DFT results

tungsten mononitride (WN) [Pm-3m], interstitial La (La_i)
functional: DFT-r2SCAN
remark: not checked against measurements; a lower resting form isn't counted
heat of solution of La from bulk lanthanum: 3.71 eV

Ir interstitial in a-Ga2O3, defect charge 0, energetically preferred site of each cell, arithmetic mean over cells
functional: HSE06 on r2SCAN geometries
remark: not checked against measurements; a learned potential made the glass; charge or spin leaves the guest in some cells; an electronic state is unsure
solution energy relative to a free Ir atom: -3.34 eV

La interstitial in a-Al3O3N, charge state +1, EF at midgap, averaged over the lowest-energy site of each cell
functional: PBEsol on r2SCAN geometries
remark: not checked against measurements; a learned potential made the glass
insertion energy relative to bulk La: -1.01 eV
solution energy relative to a free La atom: -5.75 eV

vanadium(III) nitride (VN) [P-6m2], Be-on-N substitution (Be_N)
functional: RPBE on r2SCAN geometries
remark: not checked against measurements; a structure wasn't relaxed in its final electronic state
dissolution energy of Be with bulk Be and N2 as reference states: 5.69 eV

trinickel silicide (Ni3Si) [Pm-3m], vanadium-on-Si substitution, chemical-potential range limited by precipitation of the pure elements or by vacancies forming spontaneously, without other compounds as competing phases
functional: DFT-r2SCAN
remark: not checked against measurements
dissolution energy of V from bulk V (Ni-rich): -0.77 eV
dissolution energy of V from bulk V (Si-rich): 0.97 eV

RuAl [Pm-3m], Hf on Ru's site, rich limits set by the pure elements or spontaneous vacancies, ignoring other compounds
functional: optB86b-vdW on r2SCAN geometries
remark: not checked against measurements
dissolution energy of Hf from bulk Hf (Ru-rich): 0.31 eV
dissolution energy of Hf from bulk Hf (Al-rich): -0.95 eV

an extra W atom in hydrogenated amorphous silicon carbide (SiC:H) with 42% H, charge +1, Fermi level at mid-gap, mean over cells' lowest sites
functional: DD-PBE0 on r2SCAN geometries
remark: not checked against measurements; the glass is a bond-switching model; an electronic state is unsure
solution energy relative to a free W atom: -3.52 eV

K interstitial in a-W2C, seeded in the largest open-volume sites and relaxed, site-averaged
functional: DFT-r2SCAN
remark: not checked against measurements; a learned potential made the glass; an estimate, as the glass settled further at some sites
insertion energy relative to bulk K: 5.30 eV

Al2 Pt1 [Fm3̄m], substitutional Bi impurity at the Al site
functional: PBEsol on r2SCAN geometries
remark: not checked against measurements
defect formation energy of dissolved Bi, chemical potentials fixed by bulk Bi and bulk Al: 1.75 eV

N3 Nb4 [I4/mmm], Mo-on-Nb substitution (Mo_Nb), most stable of the symmetry-inequivalent sites, chemical-potential limits from the pure elements or the onset of spontaneous vacancies, other compounds neglected
functional: optB86b-vdW on r2SCAN geometries
remark: not checked against measurements
dissolution energy of Mo from bulk Mo (Nb-rich): 1.02 eV
dissolution energy of Mo from bulk Mo (N-rich): -0.99 eV

hafnium diboride (HfB2) [P6/mmm], interstitial Fe (Fe_i)
functional: PBEsol on r2SCAN geometries
remark: not checked against measurements; may not be converged with the cell's size; a moment differs between the k-meshes; it pushes an atom of B off its site
heat of solution of Fe from bulk iron: 7.61 eV

pentatitanium trisilicide (Ti5Si3) [P6_3/mcm], interstitial Cd (Cd_i)
functional: DFT-r2SCAN
remark: not checked against measurements; it pushes an atom of Si off its site
heat of solution of Cd from bulk cadmium: 2.52 eV

tungsten silicide (WSi2) [I4/mmm], Re-on-Si substitution (Re_Si), chemical-potential range limited by precipitation of the pure elements or by vacancies forming spontaneously, without other compounds as competing phases
functional: DFT-r2SCAN
remark: not checked against measurements; may not be converged with the cell's size
dissolution energy of Re from bulk Re (W-rich): 3.55 eV
dissolution energy of Re from bulk Re (Si-rich): 4.02 eV

Ta4N5 [I4/m], Cd on N's site, the lowest of the inequivalent sites, rich limits set by the pure elements or spontaneous vacancies, ignoring other compounds
functional: PBEsol on r2SCAN geometries
remark: not checked against measurements
dissolution energy of Cd from bulk Cd (Ta-rich): 3.22 eV
dissolution energy of Cd from bulk Cd (N-rich): 5.49 eV

an extra Mo atom in amorphous Y2Si2O7, charge +5, Fermi level at mid-gap, mean over cells' lowest sites
functional: DD-PBE0 on r2SCAN geometries
remark: not checked against measurements; a learned potential made the glass
solution energy relative to a free Mo atom: -1.70 eV

HfN [Fm-3m], Sn on Hf's site
functional: PBEsol on r2SCAN geometries
remark: not checked against measurements
defect formation energy of dissolved Sn, chemical potentials fixed by bulk Sn and bulk Hf: 6.47 eV

titanium diboride (TiB2) [P6/mmm], interstitial C (C_i), most stable site, C next to 2 B, host B displaced off the lattice sites, C taken from diamond
functional: DFT-r2SCAN
remark: not checked against measurements
solution energy without ZPE correction: 6.20 eV

Co interstitial in a-Zn2SiO4, charge state +2, EF at midgap, averaged over the lowest-energy site of each cell
functional: r2SCAN+rVV10 on r2SCAN geometries
remark: not checked against measurements; a learned potential made the glass
insertion energy relative to bulk Co: -0.69 eV
solution energy relative to a free Co atom: -5.58 eV

ruthenium monosilicide (RuSi) [Pm-3m], Pd-on-Ru substitution (Pd_Ru), chemical-potential range limited by precipitation of the pure elements or by vacancies forming spontaneously, without other compounds as competing phases
functional: DFT-r2SCAN
remark: not checked against measurements; may not be converged with the cell's size
dissolution energy of Pd from bulk Pd (Ru-rich): 0.73 eV
dissolution energy of Pd from bulk Pd (Si-rich): 0.46 eV

V2N [P-31m], Ta on V's site, rich limits set by the pure elements or spontaneous vacancies, ignoring other compounds
functional: PBEsol on r2SCAN geometries
remark: not checked against measurements
dissolution energy of Ta from bulk Ta (V-rich): 0.48 eV
dissolution energy of Ta from bulk Ta (N-rich): -1.21 eV

N6 Ta5 [P6_3/mcm], V_N–F complex, F adjacent to 4 Ta and 4 N, including the cost of creating the N vacancy, relative to gas-phase F2 and pure nitrogen
functional: PBEsol on rescaled r2SCAN geometries
remark: not checked against measurements; the real crystal is probably full of vacancies, unlike this ideal one
solution energy without ZPE correction: 0.00 eV
impurity solution energy after r2SCAN zero-point correction: 0.02 eV

Al1 N2 Ti1 [I4_1/amd], Ir-on-Ti substitution (Ir_Ti), chemically ordered alloy
functional: PBEsol on r2SCAN geometries
remark: not checked against measurements
defect formation energy of dissolved Ir, chemical potentials fixed by bulk Ir and bulk Ti: 5.61 eV

Mo interstitial in a-Hf2Si2O5N2, charge state +5, EF at midgap, averaged over the lowest-energy site of each cell
functional: r2SCAN+rVV10 on r2SCAN geometries
remark: not checked against measurements; a learned potential made the glass
insertion energy relative to bulk Mo: 4.85 eV
solution energy relative to a free Mo atom: -1.13 eV

niobium subnitride (Nb2N) [P-31m], Ti-on-Nb substitution (Ti_Nb)
functional: RPBE on r2SCAN geometries
remark: not checked against measurements
defect formation energy of dissolved Ti, chemical potentials fixed by bulk Ti and bulk Nb: -0.68 eV